ordered HfSe₁.₂Te₀.₈ (Cm) by LDA -> near-Fermi-level density of states (DOS, window half-width ≈ 0.4 eV) 0.188 states/eV per atom
SrPt₂As₂ (P2₁/c) by mBEEF -> near-Fermi-level density of states (DOS, window half-width ≈ 0.4 eV) 0.450 states/eV per atom
Mo2V2S3Te5 (P3m1), neutral Mo vacancy (site 1 of 2), 36-atom cell by rVV10 -> near-Fermi-level density of states (DOS, window half-width ≈ 0.4 eV) 0.564 states/eV per atom, spin polarisation near the Fermi level -9.52 %, total magnetization of the cell 4.988 μ_B, largest local spin magnetic moment μ_spin 0.913 μ_B
Zr3InCN (P-3m1), neutral N vacancy, 36-atom cell by PBEsol -> near-Fermi-level density of states (DOS, window half-width ≈ 0.4 eV) 0.386 states/eV per atom